DFT results

rutile (O2Ti), H-Al pair (H_i–Al_Ti), net charge 0 e by r2SCAN meta-GGA (remark: such values missed their lab check, which had only other elements) -> Ti 2p binding energy shift relative to defect-free bulk in the initial-state approximation (single atom 2.5 Å from the defect centre) -0.06 eV, initial-state ΔE_B(Ti 2p), defective minus perfect crystal, for a single atom 2.9 Å from the defect centre (lower signed value of 2 site types there) -0.22 eV, initial-state Ti 2p core-level binding energy shift relative to the pristine crystal for an atom 2.9 Å from the defect center (higher value of 2 inequivalent site types at that distance) -0.11 eV, Ti 2p binding energy shift relative to defect-free bulk in the initial-state approximation (single atom 3.7 Å from the defect centre) 0.01 eV